Task: estimate the r2SCAN result for AcScIrO6 (P312).
Answer: field gradient Vzz (Sc) 1.49 ×10²¹ V/m², field gradient's asymmetry (Sc) 0.04, quadrupole coupling size (Sc) 7.95 MHz, highest NQR line (Sc) 1.70 MHz, field gradient Vzz (Ac) -21.3 ×10²¹ V/m² and field gradient's asymmetry (Ac) 0.01

Q: What does r2SCAN give for Mg5ZnSn4 (P4/mmm)?
A: The field gradient Vzz (Zn) is 0.57 ×10²¹ V/m², the field gradient's asymmetry (Zn) is 0.00, the quadrupole coupling size (Zn) is 1.68 MHz and the highest NQR line (Zn) is 0.503 MHz.